We ran DFT-PBEsol on ZrB in R-3m and found that its formation energy is -0.78 eV per atom.
We ran r²SCAN+rVV10 on tetragonal CaCu$_2$O$_2$ in #141 and found that its formation energy is -1.56 eV per atom.
When hexagonal Mn$_3$Al$_{10}$ in #194 (treated as non-magnetic) is calculated with DFT-r2SCAN, the formation energy is -0.14 eV per atom.
We ran DFT-r2SCAN on PtBe4Al in F-43m and found that its formation energy is -0.47 eV per atom.
We ran r²SCAN+rVV10 on Na4Sn3S8 in C2/c and found that its formation energy is -0.91 eV per atom.
When monoclinic Hf$_3$Zr$_2$Ni$_2$ in #12 is calculated with DFT-r2SCAN, the formation energy is -0.27 eV per atom.
We ran r²SCAN+rVV10 on cubic LiScSe$_2$ in #227 and found that its formation energy is -1.84 eV per atom.
When rhombohedral ZnAlSbTe in #160 is calculated with r²SCAN+rVV10, the formation energy is -0.38 eV per atom.
We ran DFT-r2SCAN on monoclinic potassium dititanate (K$_2$Ti$_2$O$_5$) in #12 and found that its formation energy is -2.93 eV per atom.
When monoclinic Co$_2$PS$_3$ in #4 is calculated with DFT-r2SCAN, the formation energy is -0.50 eV per atom.
When tetragonal PtCrO$_4$ in #109 is calculated with DFT-r2SCAN, the formation energy is -1.41 eV per atom.
When tetragonal Ag$_2$ZnSnTe$_4$ in #82 is calculated with r²SCAN+rVV10, the formation energy is -0.23 eV per atom.